Calculated properties

formula; space group; system; theory; result
monoclinic La₃Pt₂Si₄(110) slab; C2/m; thickness t = 7.8 Å; HSE06; density of states within about 0.2 eV of the Fermi level 0.443 states/eV per atom
tetragonal NiPd₃(100) slab; I4/mmm; thickness t = 3.8 Å; MS1; "density of states within about 0.2 eV of the Fermi level 1.057 states/eV per atom; spin polarisation near the Fermi level -56.15 %; largest spin moment on one atom 1.249 μB"
Sr2Ga2Ge; C2/m; -; HSE06; density of states within about 0.2 eV of the Fermi level 0.247 states/eV per atom
tetragonal CSi₄; I4₁/amd; -; HSE06; density of states within about 0.2 eV of the Fermi level 0.039 states/eV per atom